[PBEsol ΔSCF on HSE06 geometries] SiO2-covered 4H-SiC(11-20), Si atom (bonded to 3 O at 1.59 to 1.63 Å and 1 Si at 2.39 Å; 1.1 Å from the defect's centre; 4.2 Å into the amorphous SiO2 from the interface) at an O vacancy (charge 0; 3.1 Å into the amorphous SiO2 from the interface) in a stack (remark: atoms' shifts narrowly missed their lab check; one small model of the interface; the frozen core made Si's shifts 12% too large in test molecules; includes this model's interface dipole): Si 2p binding energy shift with respect to the average in the interior of defect-free 4H-SiC = 1.69 eV, initial-state contribution to the Si 2p core-level shift relative to the mean line position inside defect-free 4H-SiC = 0.61 eV, screening contribution to the Si 2p binding-energy shift, referenced to the average peak position inside the 4H-SiC without the defect = 1.08 eV